Calculated properties

r2SCAN+rVV10 on rescaled PBEsol geometries gives the (5 3 -1) surface of Ir (Fm-3m) (unreconstructed, vicinal to (110)) (remark: not checked against measurements) a work function φ of 5.1 eV. LDA predicts that ZrO₂ + 6.25 at.% La + 6.25 at.% Nb (cation basis), orthorhombic Pbca, antipolar (coherent with the (001) plane of the polar phase at +2% biaxial strain, in its own most stable orientation, one SQS supercell (Zr₂₈La₂Nb₂O₆₄)) (remark: not checked against measurements) has an energy relative to the polar orthorhombic Pca2_1 film of -16.2 meV per formula unit. HSE06 ΔSCF on r2SCAN geometries predicts that Sc on Hf's site next to Si on Hf's site in HfZrO4 (Pc) (polar orthorhombic phase, Hf and Zr in alternate (001) planes, charge -1, atom: Sc with 6 O at 2.06 to 2.23 Å, part of the defect) (remark: such values missed their lab check, which had only other elements) has a Sc 2p core-level shift with respect to Sc_Hf in the -1 charge state of -0.13 eV. transition-state theory on rev-vdW-DF2//r2SCAN+rVV10 predicts that the reaction N-SiH(NMe2)2* + NH2 → N-SiH(NH2)(NMe2)* + NMe2 (ligand's substitution by a radical; following N-H* + SiH(NMe2)3 → N-SiH(NMe2)2* + HNMe2; the grafted Si is bonded to one NH of the surface) on β-Si₃N₄(0001), surface coverage 6.0 NH₂ nm⁻² and 6.0 NH nm⁻² (surface cell area 1.50 nm²) (remark: not checked against measurements; a barrierless path may exist; an electron probably moves on adsorption; the surface has already gained unpaired spins) has a base-10 logarithm of the rate constant (s⁻¹) at 100 °C, with the adsorbed state as the initial state of 7.4, a base-10 logarithm of the rate constant (s⁻¹) at 200 °C, with the adsorbed state as the initial state of 8.6, a base-10 logarithm of the rate constant (s⁻¹) at 300 °C, with the adsorbed state as the initial state of 9.4 and a base-10 logarithm of the rate constant (s⁻¹) at 400 °C, with the adsorbed state as the initial state of 10.0. RPBE ΔSCF on r2SCAN+rVV10 geometries predicts that an N atom (in C12H30MoN4; bonded to 2 C and Mo, and to W of the surface) of reacted Mo(NtBu)2(NMe2)2 (split into C10H24MoN3 (on W) and C2H6N (on W)) on pristine tungsten (110) substrate (at a coverage of 0.67/nm²) (remark: not checked against measurements; other products may be lower) has a core-level N 1s binding-energy shift (relative to N bonded to 2 C and Mo in gaseous Mo(NtBu)2(NMe2)2, after adding the adsorbate-free surface's work function) of -0.22 eV. r²SCAN gives PtAl₂ (No. 225) (cubic fluorite phase, [210] tensile loading, zero lateral and shear stresses) (remark: past the first instability in r2SCAN) a true tensile stress σ at ε = 25% of 24.9 GPa, a true tensile stress σ at ε = 27.5% of 26.3 GPa, a true tensile stress σ at ε = 30% of 27.2 GPa, a true tensile stress σ at ε = 32.5% of 27.6 GPa, a true tensile stress σ at ε = 35% of 27.3 GPa and a true tensile stress σ at ε = 37.5% of 26.1 GPa. r2SCAN with a full core hole predicts that an O atom (neighbours In at 2.06 Å (which has 5 O), Zn at 2.10 Å (4 O), Zn at 2.15 Å (5 O), In at 2.29 Å (5 O); 2.8 Å from the defect) at an O vacancy (charge +2; the missing O was bonded to 2 In and 1 Zn; nearest metals Zn at 2.3 Å, In at 2.5 Å, In at 2.9 Å, Zn at 3.2 Å and In at 3.2 Å) in amorphous In-Zn oxide (In:Zn = 5:1) (1 eV broadening, energy scale calibrated to ZnO's measured peak) (remark: such values missed their lab check; a learned potential made the glass) has a photon energy at which the O K-edge absorption cross section first reaches 0.25 Mb of 531.19 eV, an O K-edge XAS centroid (528–548 eV) of 538.30 eV, an energy of the 1st of 3 peaks in the oxygen K-edge X-ray absorption spectrum of 533.1 eV, an E_peak (O K-edge XAS, 2nd of 3 peaks) of 540.2 eV and a hν at O K-edge XAS peak 3 of 3 of 545.5 eV. GGA-PBEsol predicts that a 4-atom Ir cluster on bare monoclinic WO3(001) (lowest form found, unreacted with the surface) (remark: the same calculation in r2SCAN+rVV10 missed its lab check) has an E/atom above the bulk metal of 2.56 eV, an Eb/n relative to isolated gas-phase atoms (positive = bound) of 5.82 eV and an energy required to break up into separate 2- and 2-atom clusters on the surface of 3.01 eV. HSE06 ΔSCF predicts that a Hf atom (bonded to 6 O at 2.07 to 2.53 Å and 1 Hf at 3.24 Å; 1.7 Å from the defect's centre; 1.4 Å into the monoclinic HfO2 from the interface) at an O vacancy (charge 0; 0.7 Å into the monoclinic HfO2 from the interface) in a stack of monoclinic HfO2(001) on amorphous SiO2 (remark: atoms' shifts narrowly missed their lab check; one small model of the interface; the frozen core made Hf's shifts 21% too large in test molecules) has a Hf 4f core-electron binding energy (CEBE) minus its mean inside the monoclinic HfO₂ without the defect of -0.69 eV. r²SCAN predicts that H interstitial in amorphous In-Hf-Zn-O (In:Hf:Zn = 3:1:2) (EF − E_CBM = 0, Δμ = 0 with respect to ½H₂) (remark: a learned potential made the glass; not checked against measurements; some of its traps are shallow in r2SCAN, and may ionise in a larger cell) has a standard deviation of the formation energy over sites, charge state -1 of 0.31 eV. DD-PBE0 on HSE06 geometries gives a Pt dopant on a Si site (Pt(Si)) in 4H-SiC (4H polytype, charge -2, spin 1, on the hexagonal site of Si, about C3v symmetry, nucleus: C with 3 Si at 1.80 to 1.81 Å and 1 Pt at 2.13 Å, 2.13 Å from the atom with the most spin) (remark: the ground state is unsure) an isotropic ¹³C hyperfine coupling constant of -4.52 MHz, an anisotropic ¹³C HFC A_aniso (A∥ = A_iso + 2A_aniso) of -0.49 MHz and a Voronoi spin population of the atom of 0.045 electrons. ωB97M-V//r2SCAN+rVV10 predicts that the ligand transfer F* + TiCl4 → Cl* + TiFCl3, which hands Cl to a top Zr atom (originally bonded to 5 F and 3 O; already with 1 Cl in place of as many F) on fluorinated (1̄11) facet of m-ZrO₂ carrying 18.0 F per square nanometre (surface unit cell of 1.33 nm²) (remark: not checked against measurements; the starting surface has a lower form; the surface is metastable, as it has a lower form) has an energy of the most strongly bound state found relative to the separated reactants of -1.16 eV. r2SCAN+rVV10 gives wurtzite ZnO with Cd on 8.33% of the cation sites ((0001) film at -2% biaxial strain, one quasi-random Zn44Cd4O48 cell) a Bader charge of Zn (average) of 1.29 e, a Bader charge of Cd (average) of 1.21 e and a Bader charge of O (average) of -1.28 e. rev-vdW-DF2 predicts that the transition state for diffusion of O into the Si-terminated tetragonal WSi2(112) surface (the most weakly bound atom of an adsorbed layer of 4.8 O atoms/nm² (4 per cell), with the others left on the surface, between its most stable site up to 2.15 Å deep and that 2.15 to 4.3 Å deep) has a lower of the two O vibrational frequencies perpendicular to the path (host atoms fixed) of 421 1/cm and an upper transverse-mode frequency of oxygen in the rigid-lattice approximation of 626 1/cm. LAK on r2SCAN geometries predicts that an O atom (bonded to 1 In, 1 Ga and 2 Zn; 2.51 Å from the defect) at an O vacancy with one H 2.9 Å away (charge -1; as H on metal; the missing O was bonded to 2 Ga and 1 Zn; the metals nearest to the vacant site are In at 2.1 Å, In at 2.1 Å, Zn at 2.2 Å, Zn at 3.3 Å and Ga at 3.4 Å) in amorphous 2:1:2 indium-gallium-zinc oxide (remark: such values missed their lab check; a learned potential made the glass; it may ionize in a larger cell; metals trap two of the electrons, and in HSE06 such forms are almost never as stable as charge +1; includes a lasting rearrangement of the glass) has a ¹⁷O C_Q of 3.97 MHz. LAK on r2SCAN geometries gives an In atom (bonded to 6 O at 2.07 to 2.29 Å) in indium gallium oxide (amorphous, 1 In per 5 Ga) (quenched sample no. 8, free of defects) (remark: such values missed their lab check, which had only other elements; a learned potential made the glass) a QCC C_Q for In-115 of -256 MHz. r2SCAN+rVV10 gives a Pt dopant on a Ge site (Pt(Ge)) in cristobalite-like GeSe₂ (No. 122) a nearest-neighbour distance dNN of Pt (neighbour: Se), charge +1 of 2.38 Å, a distance of the Pt atom from the lattice site, charge +1 of 0.21 Å, a nearest-neighbour distance dNN of Pt (neighbour: Se), charge -1 of 2.43 Å, a distance of the Pt atom from the lattice site, charge -1 of 0.25 Å, a nearest-neighbour distance dNN of Pt (neighbour: Se), charge -2 of 2.45 Å and a distance of the Pt atom from the lattice site, charge -2 of 0.05 Å. r2SCAN+rVV10 gives the band of the symmetric C-H stretch of CH3 bonded to Si (3 modes per cell) at the reacting site after the step SiMe3(NMe2) → SiMe3* + NMe2* on pristine Au(111) slab (1.2 nm² supercell) (remark: the real surface's full reconstruction is left out; the product may have lower forms) an average length of the stretching bonds of 1.096 Å and a Cartesian interatomic force constant along the bond of 29.6 eV/Å². DD-r2SCAN predicts that Pb on Al's site in α-Al2O3 (R-3c) (net spin 1 μB at charge 0 and 0 μB at charge -1) has a transition level ε(0/-) measured from the VBM of 5.37 eV and a transition level ε(0/-) measured down from the CBM of 4.78 eV. r2SCAN on r2SCAN+rVV10 geometries predicts that a freestanding MgO thin film with (100) surfaces and 7 cation layers derived from the Fm-3m rocksalt structure (1 Sr_Mg in a bare 3×3 cell of 79 Å², dopants in the innermost layers) (remark: not checked against measurements) has a solution energy (taking up rock-salt SrO and giving off rock-salt MgO) of 2.978 eV per Sr and a doping-induced change in vacuum-level offset (absolute value) of 0.00 eV. HSE predicts that the P interstitial (Pᵢ) in Bi₃SbTe₆ (No. 166) (ordered alloy) has a nearest-neighbour distance dNN of P (neighbour: Te), charge +3 of 2.49 Å and a nearest-neighbour distance dNN of P (neighbour: Te), charge -1 of 2.43 Å. r2SCAN+rVV10 predicts that the reaction GaCl(g) → GaCl* (adsorption of a growth species) on bare (110) face of AlAs (1.36 nm² surface cell) (remark: its k-points omit Γ, so the gap may be too wide) has a highest occupied level of the slab before adsorption, relative to vacuum of -5.81 eV, an E_LUMO of the slab before adsorption, referenced to the vacuum level of -3.96 eV, a highest occupied level of the slab with the molecule adsorbed, relative to vacuum of -5.65 eV and a LUMO level of the slab with the molecule adsorbed (vacuum level = 0) of -3.82 eV. HSE06 (relaxed in HSE06) + transition-state theory with r2SCAN prefactors predicts that H at an interstitial site in amorphous In-Mg oxide (In:Mg = 5:1 at. ratio) (sample #6, 145 atoms) (remark: a learned potential made the glass; the activation energy is too high, to judge by measurements on In-Ga-Zn oxides) has a common logarithm of the defect's diffusion coefficient in cm² s⁻¹, charge state +1, 100 °C of -21.9, a common logarithm of the defect's diffusion coefficient in cm² s⁻¹, charge state +1, 200 °C of -17.5, a common logarithm of the defect's diffusion coefficient in cm² s⁻¹, charge state +1, 300 °C of -14.7 and a common logarithm of the defect's diffusion coefficient in cm² s⁻¹, charge state +1, 400 °C of -12.7. r2SCAN+rVV10 predicts that one O₂ molecule on suspended graphene containing a single-ring six-atom hole (at its physisorption site) (remark: the molecule can also react with the sheet) has a maximum displacement of the membrane atoms of 0.02 Å, a total spin magnetic moment of 2 μ_B, a maximum magnitude of an atomic moment opposed to the main moment, PAW-sphere integrated of 0.58 μ_B and a magnitude of the largest atomic moment in its PAW sphere of 0.85 μ_B. r2SCAN with semicore states predicts that an In atom (bonded to 6 O at 2.10 to 2.39 Å) in amorphous 5:1:3 indium-gallium-zinc oxide (quenched sample no. 6, free of defects) (remark: such values missed their lab check, which had only other elements; a learned potential made the glass; the sign means little, as η is near 1) has a QCC C_Q for In-115 of 211 MHz. ωB97M-V/SMD//B3LYP-D4 gives TS1 for HF cleavage of the Si-N bond in SiH(OH)₂-NHSiH₃, a Si3N4 cluster model, in the presence of H₃PO₄ in water (3 further explicit waters, etchant at 1 mol/L, its parts already together, associative path; at this point: Si-F forms and 2 H transfers) a WBI(Si–N_leaving) of 0.51, an IAO charge on the central Si atom of 1.61 e, an IAO atomic charge on the departing N atom of -0.96 e and a Wiberg bond index (WBI) for the incipient Si–F bond of 0.18. ωB97M-V/SMD//B3LYP-D4 gives the aqueous cleavage of the Ge-Ge bond of Ge(OH)-Ge at a corner of a ten-atom cage cut from germanium and capped with H, as on a (111) face (a cluster model of germanium) by water (+3 explicit H2O, pure H2O, associative) (remark: this method missed its lab check; no saddle was found, so a constrained structure stands in for it) a relative electronic energy of TS2 (Ge–Ge scission, separated reactants = 0) of 95.3 kJ/mol. PBEsol + Kubo-Greenwood predicts that Co randomly substituted for Al in CoAl (No. 221) (defect site fraction 2.8/100 overall, 6% on Al sites, FM initial guess, static ions, mean over x, y and z) (remark: the extrapolation to zero broadening is over 20% unsure) has a residual electrical resistivity of the up-spin subband alone (initial moments taken as spin up) of 82 μΩ-cm and a ρ0↓ (↓ = spin antiparallel to the starting moments) of 330 μΩ-cm. GGA-PBEsol gives the SnS-type monolayer PbSnTe₂ with Sn and Te in the upper half and Pb and Te in the lower half (zero polar displacement, variable-cell relaxed) (remark: not checked against measurements; it has no polar well) an energy referenced to the polar state of 0.00 meV per 4-atom cell. rev-vdW-DF2 gives SiH4 adsorbed on Ni/Si-terminated NiSi(111) precovered with 1.9 Me-amd per nm² (1.54 nm² cell, Me-amd: N,N'-dimethylacetamidinate) (remark: an adsorbed state may be short-lived; the search may have missed a lower arrangement of the layer) a longest Si–H bond in the adsorbed species of 1.50 Å. rev-vdW-DF2 predicts that Hf in place of one Si atom 5.6 Å below the Si-terminated ZrSi2(021) surface (axes c < a < b, Hf relaxes off the site) has a height of Hf relative to the top atomic plane of the clean surface of -5.92 Å, a Hf displacement from the ideal lattice site of 0.94 Å, a minimum Hf–Si interatomic distance of 2.79 Å, a minimum Hf–Zr interatomic distance of 2.82 Å, a Hf Bader charge of 0.79 e and a largest shift in a host atom's position of 0.43 Å. r2SCAN-D4/SMD//B3LYP-D4 gives Si–N bond cleavage in the silicon nitride cluster model Si(NH₂)(OH)₂-NH₂ by F⁻ with NH₄⁺ in aqueous solution (1 M pre-complexed etchant, +3 explicit H2O, associative route) (remark: this method missed its lab check; the change with temperature is unreliable; ωB97M-V's Si-N barriers are far below those from measured etch rates) a lg(k/s⁻¹) per bond from Eyring theory at 80 °C and c(preassociated etchant) = 1 mol/L of 6.1.